Y3GaO6 (Cmc21, orthorhombic), -1% biaxial strain in the (001) plane
functional: GGA-PBEsol
average volume per atom: 12.9 Å^3/atom

hexagonal delafossite YCuO2
functional: r²SCAN
average volume per atom: 15.3 Å^3/atom

CoPtCu5 (R3m, rhombohedral), -2.4% biaxial strain in the (0001) plane
functional: GGA-PBEsol
average volume per atom: 11.6 Å^3/atom

Y2Mn2Ga2C (C2/m, monoclinic)
functional: GGA-PBEsol
average volume per atom: 15.8 Å^3/atom

MgNi2Al (Fm-3m, cubic)
functional: HSE
average volume per atom: 12.6 Å^3/atom

Hg3SSe2 (P3m1, trigonal), +1% uniaxial strain along [0001]
functional: GAM
average volume per atom: 31.4 Å^3/atom

V5WRu4 (P4/mmm)
functional: GGA-PBEsol
average volume per atom: 13.3 Å^3/atom

AgAl4 (R-3m, rhombohedral)
functional: r²SCAN
average volume per atom: 16.2 Å^3/atom

Ca6SnSiNF (F-43m, cubic)
functional: HISS
average volume per atom: 22.6 Å^3/atom

Hf7Co6 (R-3m)
functional: GGA-PBEsol
average volume per atom: 15.3 Å^3/atom

RuPtAgAl (F-43m, cubic)
functional: r²SCAN
remark: doubtful
average volume per atom: 15.2 Å^3/atom

ScInGa2Se6 (Imm2, orthorhombic)
functional: GGA-PBEsol
average volume per atom: 24.6 Å^3/atom

Y3Sb2Te (P-3m1, trigonal)
functional: OFR2
average volume per atom: 28.8 Å^3/atom

W2O5 (ditungsten pentoxide) (C2/c, monoclinic), -1% biaxial strain in the (001) plane
functional: PET-MAD-S 1.6 (machine-learned potential)
average volume per atom: 11.6 Å^3/atom

Ge2Sn4Se5Te (P3m1, trigonal)
functional: N12
average volume per atom: 26.5 Å^3/atom

RhAgP2O8 (C2/m, monoclinic)
functional: r²SCAN
average volume per atom: 12.0 Å^3/atom